{"compound": "FeCoP", "space_group": "P-62m, #189", "method": "OFR2", "cell volume per atom [Å³/atom]": 10.6}